First-principles data

1. 2H-MoS2 [No. 194], N–P complex (NS–PS), 2H polytype, at the measured lattice, charge 0, C3v symmetry: HSE06 hybrid DFT (remark: the structure may be metastable in r2SCAN) mean N–Mo distance (defect N to 3 Mo neighbours) 2.001 Å, length of the defect's P-N bond 1.957 Å